Calculated properties

With rev-vdW-DF2, we obtain for the reaction CH3NCH* + O* → CH3NC* + OH* on Mo(111) a stretched C-H bond length in the TS geometry (bond breaking) of 1.36 angstrom, a TS H···O distance (bond formation) of 1.29 angstrom, a transition-state imaginary-mode wavenumber with immobile slab atoms, sign dropped of 1351 cm^-1, a net Bader charge of the adsorbate at the transition state of -1.90 e and a ZPE correction to the forward barrier of -0.10 eV.

Calculations on the reaction Ru(EtCp)(dmpd)* → Ru(cyclo[C(CHCH3)CHCHCHCH])(dmpd)* + H* on Ru(0001) precovered with 1.3 (EtCp) per nm² (1.59 nm² cell, dmpd: 2,4-dimethylpentadienyl) with rev-vdW-DF2 yield a stretched C-H bond length in the TS geometry (bond breaking) of 1.42 angstrom, a transition-state imaginary-mode wavenumber with immobile slab atoms, sign dropped of 784 cm^-1, a net Bader charge of the adsorbate at the transition state of -0.20 e and a ZPE correction to the forward barrier of -0.16 eV.